Simulation summary

Within DFT (r2SCAN), W5Si3 (P4/nmm) is found to have a ρ of 14.38 g/cm^3, an energy above the convex hull of competing phases of 4 meV atom⁻¹ and an electronic density of states at the Fermi level N(EF) of 0.24 per eV per atom. Measurements on W5Si3 (I4/mcm) find a density of 14.4 g/cm³ (298 K). CsNiCu5AlGe2 (P3m1) was studied in DFT (r2SCAN), where its ρ equals 6.46 g/cm^3, its energy above the convex hull of competing phases equals 98 meV atom⁻¹, its E_coh equals 3.72 eV atom⁻¹ and its electronic density of states at the Fermi level N(EF) equals 0.30 per eV per atom. BaCuSi4O10 (P4/ncc, #130) was studied in r²SCAN+U, where its ρ equals 3.47 g/cm^3 and its energy above the convex hull of competing phases equals 3 meV atom⁻¹. In experiments on it, the density is 3.57 g/cm³ (effenbergerite, measured specific gravity, natural mineral). CuSbF6 (R-3, #148) was studied in DFT (r2SCAN), where its ρ equals 4.18 g/cm^3, its E_coh equals 3.64 eV atom⁻¹ and its electronic density of states at the Fermi level N(EF) equals 0.17 per eV per atom. Within r²SCAN+rVV10, RbYO2 (P63/mmc, #194) is found to have a ρ of 5.09 g/cm^3, an energy above the convex hull of competing phases of -135 meV atom⁻¹ and an E_coh of 5.74 eV atom⁻¹. Gd6WO12 (R-3, #148) was studied in DFT (r2SCAN), where its ρ equals 8.18 g/cm^3, its energy above the convex hull of competing phases equals -23 meV atom⁻¹ and its E_coh equals 6.99 eV atom⁻¹. MgPt3O6 (Cmmm, #65) was studied in DFT (r2SCAN), where its ρ equals 10.46 g/cm^3, its energy above the convex hull of competing phases equals -40 meV atom⁻¹ and its E_coh equals 4.71 eV atom⁻¹. Within DFT (r2SCAN), CaFeCoSi2 (I-4m2) is found to have a ρ of 4.63 g/cm^3, an energy above the convex hull of competing phases of 54 meV atom⁻¹, an E_coh of 4.58 eV atom⁻¹ and an electronic density of states at the Fermi level N(EF) of 0.49 per eV per atom. Within DFT (r2SCAN), Zr10ON10 (P1, #1) is found to have a ρ of 6.78 g/cm^3, an energy above the convex hull of competing phases of 58 meV atom⁻¹, an E_coh of 7.13 eV atom⁻¹ and an electronic density of states at the Fermi level N(EF) of 0.24 per eV per atom. Ag3Ge5As4P2 (I-42m, #121) was studied in DFT (r2SCAN), where its ρ equals 5.84 g/cm^3, its energy above the convex hull of competing phases equals 17 meV atom⁻¹ and its E_coh equals 3.34 eV atom⁻¹. Within DFT (r2SCAN), ZnTi5Nb6O26 (P2/m, #10) is found to have a ρ of 4.31 g/cm^3, an energy above the convex hull of competing phases of 32 meV atom⁻¹ and an E_coh of 6.59 eV atom⁻¹. Li2TiGeO5 (P4/nmm) was studied in DFT (r2SCAN), where its ρ equals 3.69 g/cm^3, its energy above the convex hull of competing phases equals 1 meV atom⁻¹ and its E_coh equals 5.41 eV atom⁻¹.